Computed values

Q: What does DFT-PBEsol give for V<sub>Nb</sub><sup>0</sup> (8-fold site) in orthorhombic Ti<sub>4</sub>Nb<sub>3</sub>Pd (Pmmm, No. 47) (32-atom cell)?
A: The electronic DOS in a window of about ±0.4 eV centered on the Fermi energy is 1.352 states/eV per atom.